Computed values

With PBE+D3(BJ), we obtain for ZrSeTe in R3m (on the lattice of MoSeTe) a mean nearest-neighbor separation of 2.705 Å and a mean bond length between the Zr site and its 6 nearest neighbours of 2.754 Å. Calculations on the tantalum titanium silicide TaTiSi2 in R-3m, rhombohedral (on the lattice of WTiSi2) with DFT-PBEsol yield a mean nearest-neighbor separation of 2.491 Å and a mean bond length between the Ta site and its 6 nearest neighbours of 2.530 Å. Calculations on the molybdenum vanadium selenide MoVSe4 in P-6m2, hexagonal (on the lattice of MoVS4) with rev-vdW-DF2 yield a mean nearest-neighbor separation of 2.468 Å and a mean bond length between the Se site and its 3 nearest neighbours of 2.468 Å. With DFT-PBEsol, we obtain for the tungsten molybdenum nitride W3Mo5N8 in Cm, monoclinic (+2% biaxial strain in the (001) plane, other dimensions held) a mean nearest-neighbor separation of 2.161 Å, a shortest bond length from W to its first coordination sphere of 2.118 Å and a longest W–neighbour distance in the first coordination sphere of 2.251 Å. Calculations on TaNbAl6 in Cmmm (-2.25% biaxial strain in the (010) plane, other dimensions held) with DFT-PBEsol yield a mean nearest-neighbor separation of 2.643 Å, a shortest bond length from Al to its first coordination sphere of 2.642 Å and a longest Al–neighbour distance in the first coordination sphere of 2.838 Å. With DFT-PBEsol, we obtain for the zinc iron oxide ZnFeO2 in P4/mmm, tetragonal (on the lattice of CdFeO2) a mean nearest-neighbor separation of 2.053 Å and a mean bond length between the Zn site and its 8 nearest neighbours of 2.472 Å. With DFT-PBE, we obtain for a 2D slab of ZrTiP2Br2 a mean nearest-neighbor separation of 2.520 Å, a thickness between the outermost atoms of 3.429 Å, an a of 3.600 Å, a cell length b of 6.334 Å and a mean bond length between the P site and its 3 nearest neighbours of 2.519 Å. Calculations on Hf3ZrO8 in P-4m2 (on the lattice of Hf3TiO8) with DFT-r2SCAN yield a mean nearest-neighbor separation of 2.047 Å and a mean bond length between the Zr site and its 4 nearest neighbours of 2.057 Å. Calculations on the titanium chromium nitride TiCrN2 in P2/m, monoclinic (+4.5% shear strain between [001] and [010]) with DFT-PBEsol yield a mean nearest-neighbor separation of 2.008 Å, a shortest bond length from Ti to its first coordination sphere of 2.015 Å and a longest Ti–neighbour distance in the first coordination sphere of 2.147 Å. With DFT (LDA), we obtain for the Fe-Pt compound Fe2Pt3 in R-3m, rhombohedral (-1.5% biaxial strain in the (0001) plane, other dimensions held) a mean nearest-neighbor separation of 2.482 Å, a shortest bond length from Pt to its first coordination sphere of 2.574 Å and a longest Pt–neighbour distance in the first coordination sphere of 2.821 Å. Calculations on Ge3Si5 in Pmm2, orthorhombic (+3% biaxial strain in the (001) plane, other dimensions held) with DFT-PBEsol yield a mean nearest-neighbor separation of 2.431 Å, a shortest bond length from Si to its first coordination sphere of 2.415 Å and a longest Si–neighbour distance in the first coordination sphere of 2.453 Å. Calculations on the tantalum niobium sulfide TaNb3S8 in P2/m, monoclinic (+2% biaxial strain in the (001) plane, other dimensions held) with PBE+D3(BJ) yield a mean nearest-neighbor separation of 2.476 Å, a shortest bond length from S to its first coordination sphere of 2.470 Å and a longest S–neighbour distance in the first coordination sphere of 2.486 Å.